GGA-PBEsol predicts that RbLiTa₂O₆ (Pmm2) has an electron effective mass m* of 0.46 m₀.
rVV10 gives ZrSnPtS₆ (P3m1) an electron effective mass m* of 0.55 m₀.
LDA gives Pb2SrS3 (P-3m1) an electron effective mass m* of 0.22 m₀.
WC gives MgCd3Se2S2 (Cmm2) an electron effective mass m* of 0.13 m₀.
MVS predicts that In₄GaNAs₄ (I4̄) has an electron effective mass m* of 0.07 m₀.
GGA-PBEsol predicts that Y₄N₂BrCl₅ (Cm) has an electron effective mass m* of 1.41 m₀.
MS-B86bl gives Y₂ZnTiO₆ (R3̄) an electron effective mass m* of 1.98 m₀.
GGA-PBEsol gives Na₂Ag₂Cl₃Br (P4/mmm) an electron effective mass m* of 0.28 m₀.
GGA-PBEsol predicts that strontium metavanadate (C2/m) (remark: doubtful) has an electron effective mass m* of 1.83 m₀.
r²SCAN predicts that Ba₂AgO₂F (R3̄m) (remark: doubtful) has an electron effective mass m* of 0.99 m₀.
r2SCAN+D3(BJ) gives SiGe₃S₈ (P1) an electron effective mass m* of 0.86 m₀.
GGA-PBEsol predicts that Ca₃SbCl₃ (Pm3̄m) has an electron effective mass m* of 0.42 m₀.
GFN1-xTB (tight binding) predicts that Ag2HgBr2I2 (P1) has an electron effective mass m* of 0.42 m₀.
GGA-PBEsol predicts that Al₆N₅As (P31m) has an electron effective mass m* of 0.26 m₀.
PBEsol+D3 gives Cs₃Bi₃Te₂SSe₃ (Cm) an electron effective mass m* of 0.17 m₀.
GGA-PBEsol predicts that Ga2BP3 (P3m1) has an electron effective mass m* of 0.38 m₀.
GGA-PBEsol predicts that Ba₂CaTe₃ (P3̄m1) has an electron effective mass m* of 0.35 m₀.
mTASK predicts that RaMgAsH (P3m1) has an electron effective mass m* of 0.37 m₀.
LDA (VWN) predicts that CaMgSbH (P4/nmm) (remark: doubtful: the gap is so narrow that the bands may be inverted) has an electron effective mass m* of 0.34 m₀.
GGA-PBEsol gives PbCd2Se3 (Imm2) an electron effective mass m* of 0.35 m₀.
LDA predicts that K₂NaSbO₄ (I4̄) has an electron effective mass m* of 0.47 m₀.
r²SCAN gives Na3InI2Cl4 (P-1) an electron effective mass m* of 0.70 m₀.
TASK predicts that Zn₄SiGeO₈ (F4̄3m) has an electron effective mass m* of 0.32 m₀.
r²SCAN gives Mg₂BeHgTe₄ (P4̄2m) (remark: doubtful) an electron effective mass m* of 0.15 m₀.
BLYP predicts that magnesium thioindate (P4̄2m) has an electron effective mass m* of 0.21 m₀.
optB88-vdW gives Cs₂SrZn₂Se₂S₂ (C2/m) an electron effective mass m* of 0.24 m₀.
HSE06+D3(BJ) gives Zr₄S₅Se₃ (Pm) an electron effective mass m* of 0.61 m₀.
r²SCAN predicts that HfSn₃S₆Se₂ (R3̄m) has an electron effective mass m* of 0.41 m₀.
optB86b-vdW predicts that Ca₂LaTaSe₆ (R3̄) (remark: doubtful) has an electron effective mass m* of 0.44 m₀.
HSE predicts that MgHgZn₂TeSe₃ (Cm) has an electron effective mass m* of 0.13 m₀.
HSE predicts that K₂LiIrBr₆ (P3̄m1) has an electron effective mass m* of 0.88 m₀.
GGA-PBEsol gives CsK₃S₂ (P4̄m2) an electron effective mass m* of 0.35 m₀.